Calculated properties

With r2SCAN+rVV10, we obtain for an orthorhombic (Pca2_1) Hf₀.₅Zr₀.₅O₂(001) ferroelectric capacitor with Mo(110) electrodes at zero bias (8 cation planes thick, ordered alloy, bcc Mo strained to fit the film, abrupt single-domain model, polarization counted from cubic fluorite, with 1/2 O removed and 1/2 F added for each outermost cation at its top interface, polarized away from the top interface, planes counted from the interface that the polarization points away from) (remark: not checked against measurements) a Bader charge averaged over the cations in cation plane 7 of 2.66 e and a Bader charge averaged over the cations in cation plane 8 of 2.26 e.